compound, space group, system, method, remark, result
cation-ordered orthorhombic zinc titanium nitride, -, -, r²SCAN, -, density ρ 4.90 g/cc; energy above the convex hull of competing phases -57 meV atom⁻¹; energy of cohesion 4.99 eV/atom
YTlP2Se6(001) surface, No. 4, -, r²SCAN+rVV10, -, ionisation energy 5.08 eV
Ga4Ni4Ca3, No. 217, -, r²SCAN, -, shear modulus G 41 GPa; E 107 GPa
SrRh2Ga2, Fddd, -, r²SCAN, -, total magnetic moment per atom 0.00 μB per atom
AgPS3, C2/m, -, r²SCAN+rVV10, -, shear modulus G 11 GPa; E 28 GPa
Ag3LiO4(100) surface, No. 218, -, r²SCAN, -, work function φ 4.25 eV
chalcopyrite BeSiP2, -, -, r²SCAN, without LO-TO splitting, highest-frequency Γ mode without LO–TO splitting 595 cm-1
potassium plumbate (K2PbO3), No. 36, -, r²SCAN, -, total magnetic moment per atom 0.00 μB per atom
Sc2SnP, R-3m, -, r²SCAN, -, shear modulus G 43 GPa; E 110 GPa
ThOs4B4, P42/n, -, r²SCAN, "without scattering by electrons; metallic, and in good metals electrons carry most of the heat; the lattice part leaves out scattering by electrons, so may be too high", "aa component of the lattice thermal conductivity tensor at room temperature (BTE with r2SCAN force constants) 10.73 W/(m K); r2SCAN lattice thermal conductivity κL in the b direction at room temperature from the phonon Boltzmann equation 10.73 W/(m K); lattice contribution to the c-axis thermal conductivity at room temperature from Boltzmann transport theory at the r2SCAN level 20.77 W/(m K); direction-averaged phonon thermal conductivity of the isotopically pure crystal at room temperature from the Boltzmann transport equation with r2SCAN 14.38 W/(m K); lattice thermal conductivity along the most conductive direction at room temperature (BTE, r2SCAN) 20.77 W/(m K)"
AlNb6Sb(312) surface, No. 200, -, r²SCAN, -, surface energy per unit area 2.12 J/m²
NaAgGa2O4, I-4, -, r²SCAN, -, total magnetic moment per atom 0.00 μB per atom
Al2GaTi, No. 123, -, r²SCAN, -, bulk modulus 115 GPa
LiGdMo2O8, P2/c, -, r²SCAN+U, -, atomic volume 12.3 Å3/atom
In2Ca2O5, No. 62, -, r²SCAN, -, shear modulus G 46 GPa; E 122 GPa
yavapaiite-type SrGeP2O8, No. 12, -, r²SCAN, -, density ρ 3.97 g/cc; energy above the convex hull of competing phases -23 meV atom⁻¹; energy of cohesion 5.48 eV/atom
BiAl(BO3)2, R-3, -, PBE0, without LO-TO splitting, highest-frequency Γ mode without LO–TO splitting 1281 cm-1
GaHo2Se, No. 63, -, r²SCAN, -, atomic volume 23.2 Å3/atom
PtCa2Ge3, No. 191, spin-orbit: if heavy, "Ziman's formula (on r²SCAN's electron-phonon coupling, with PBEsol's spin-orbit correction)", -, "temperature coefficient of the phonon-limited resistivity at room temperature (r2SCAN, with any spin-orbit correction) 0.355 % per K"
In2CuLiTe4, No. 82, -, r²SCAN's bands fitted to HSE06's (with spin-orbit coupling), -, "HSE06 band gap of the underlying bands, including spin–orbit coupling 1.28 eV"
SnCu2Tl2Te4(001) surface, No. 72, -, r²SCAN+rVV10, perhaps lowered by a distortion, surface energy per unit area 0.30 J/m²
MgHfO3, R3c, -, PBE0, -, calculated Eg (direct) 7.66 eV; calculated Eg (with SOC) 7.62 eV; density ρ 7.32 g/cc; energy above the convex hull of competing phases 30 meV atom⁻¹
Fe3V3C, No. 227, -, r²SCAN, -, total magnetic moment per atom 0.66 μB per atom
ZnAl2GeN4, I-42m, start: r²SCAN, GW (G0W0 from r²SCAN), -, calculated electronic band gap 4.65 eV
osarsite (OsAsS), -, -, HSE06, -, calculated Eg (direct) 2.17 eV
AgAsS(011) surface, No. 62, -, r²SCAN+rVV10, -, surface energy per unit area 0.51 J/m²
ZnAs2, I4122, -, r²SCAN+rVV10, -, shear modulus G 33 GPa; E 83 GPa
lithium zinc germanate (Li2ZnGeO4), No. 7, -, HSE06, -, calculated electronic band gap 5.10 eV
Ca2FeAlPO3, P4/nmm, -, HSE06, -, "phonon mean-free-path at a normalised accumulated thermal conductivity of 0.5 at room temperature (Peierls–Boltzmann equation, HSE06) 23.6 nm; proportion of heat-carrying phonon scattering due to 4-phonon interactions at room temperature (Peierls-Boltzmann equation, HSE06 hybrid functional) 10.9 %"
Ti11O14, No. 12, -, "r²SCAN+DMFT at 600 K with no U on the anions, paramagnetic, from the conductivity under 0.5 eV", -, effective plasma frequency ωp from the DMFT optical spectral weight below 0.5 eV 4.65 eV
molybdenum dibromide dioxide (MoO2Br2), No. 9, -, r²SCAN+D4, -, largest principal value of the lattice thermal conductivity tensor at room temperature from r²SCAN with van der Waals interactions 3.3 W/(m K)
Co5Ti3B2, No. 127, -, r²SCAN, -, E_form -0.48 eV/atom